Simulation summary

formula	space group	system	theory	exfoliation energy in HSE06+MBD [meV/Å²]
Te₂SO₇	Pmn2₁	scheme: MBD, parts: layers	HSE06+MBD (on r2SCAN+rVV10's structures)	38.8